- clean (100)-oriented TiN surface, reaction [C6H6N]* + WCl5 → Cl* + [C6H6N]WCl4 at a full inhibitor layer of aniline (bound by aniline → C6H6N* + ½ H2; 4.5 per nm²), supercell area 1.78 nm², p_gas = 10 Pa: transition-state theory on rev-vdW-DF2//r²SCAN+rVV10 (remark: not checked against measurements; an inhibitor lifts off the surface, over an unknown barrier; from a constrained structure, not a true saddle; with estimated vibrations) log10 of the reaction probability at 400 °C 0.0